Simulation summary

According to r²SCAN, NaPt3B (P6/mmm) has a bulk modulus B0 of 173 GPa.
According to r²SCAN, Pt3Si2 (Cmcm) has a bulk modulus B0 of 219 GPa.
At the r²SCAN+rVV10 level, spinel ZnGa2O4 (Fd-3m) shows a bulk modulus B0 of 202 GPa. Measurements on it find a bulk modulus of 233 GPa (spinel).
According to r²SCAN+rVV10, rhombohedral Bi2Pb4S7 (R-3m) has a bulk modulus B0 of 45 GPa.